| compound | symmetry | method | result |
|---|---|---|---|
| La4CoSn2 | P21/m | r²SCAN | electric field gradient Vzz at Co 14.5 ×10²¹ V/m²; η of the EFG at Co 0.17; magnitude of CQ(Co) 147 MHz; maximum cobalt nuclear quadrupole resonance (NQR) frequency 31.4 MHz |
| Cu2Ni5Hf2 | C2/m | r²SCAN | electric field gradient Vzz at Hf 8.93 ×10²¹ V/m²; η of the EFG at Hf 0.90; magnitude of CQ(Hf) 728 MHz; maximum hafnium nuclear quadrupole resonance (NQR) frequency 142 MHz; electric field gradient Vzz at Cu 4.07 ×10²¹ V/m²; η of the EFG at Cu 0.83 |
| Bi2CdEu | I4/mmm | r2SCAN+rVV10 | electric field gradient Vzz at Eu 2.74 ×10²¹ V/m²; η of the EFG at Eu 0.00; magnitude of CQ(Eu) 59.8 MHz; maximum europium nuclear quadrupole resonance (NQR) frequency 17.9 MHz; electric field gradient Vzz at Cd -2.47 ×10²¹ V/m²; η of the EFG at Cd 0.00 |
| Mo2La2Ge2C | C2/m | r²SCAN | electric field gradient Vzz at C -2.96 ×10²¹ V/m²; η of the EFG at C 0.49 |
| In2Hf4CP | P-3m1 | r²SCAN | electric field gradient Vzz at P 1.55 ×10²¹ V/m²; η of the EFG at P 0.00 |
| CaKBO3 | P63/mmc | r²SCAN | electric field gradient Vzz at K 5.91 ×10²¹ V/m²; η of the EFG at K 0.00; magnitude of CQ(K) 8.61 MHz; maximum potassium nuclear quadrupole resonance (NQR) frequency 4.31 MHz; electric field gradient Vzz at Ca -1.37 ×10²¹ V/m²; η of the EFG at Ca 0.00 |
| NaFePO4 | Pnma | r2SCAN+U | electric field gradient Vzz at P -1.16 ×10²¹ V/m²; η of the EFG at P 0.73 |
| SrF4 | C2/m | r²SCAN | electric field gradient Vzz at Sr 12.0 ×10²¹ V/m²; η of the EFG at Sr 0.09; magnitude of CQ(Sr) 88.7 MHz; maximum strontium nuclear quadrupole resonance (NQR) frequency 14.8 MHz |
| PtCoSb6 | C2/m | r2SCAN+rVV10 | electric field gradient Vzz at Co -1.58 ×10²¹ V/m²; η of the EFG at Co 0.51; magnitude of CQ(Co) 16.0 MHz; maximum cobalt nuclear quadrupole resonance (NQR) frequency 3.34 MHz |
| Sc4SbTe3 | Cmmm | r2SCAN+rVV10 | electric field gradient Vzz at Sb 0.47 ×10²¹ V/m²; η of the EFG at Sb 0.12; magnitude of CQ(Sb) 6.23 MHz; maximum antimony nuclear quadrupole resonance (NQR) frequency 1.86 MHz |
| Nb3Ta2Ti2 | C2/m | r²SCAN | electric field gradient Vzz at Ti -0.58 ×10²¹ V/m²; η of the EFG at Ti 0.88; magnitude of CQ(Ti) 3.49 MHz; maximum titanium nuclear quadrupole resonance (NQR) frequency 0.685 MHz; electric field gradient Vzz at Ta 11.0 ×10²¹ V/m²; η of the EFG at Ta 0.45 |
| K2MgN4H8 | P21/c | r²SCAN | electric field gradient Vzz at Mg -0.60 ×10²¹ V/m²; η of the EFG at Mg 0.52; magnitude of CQ(Mg) 2.87 MHz; maximum magnesium nuclear quadrupole resonance (NQR) frequency 0.822 MHz |